| Formula | Space group | Method | Relative energy E_rel (reference: Pca21 structure) [meV atom⁻¹] |
|---|---|---|---|
| HfO2 | P42/nmc, tetragonal | DFT (PBE) | 19.42 |